{"compound": "6H-barium ruthenate", "method": "r2SCAN", "bulk modulus B [GPa]": 147}
{"compound": "tetragonal TiGeSb", "space_group": "P4/nmm", "method": "r2SCAN", "bulk modulus B [GPa]": 107}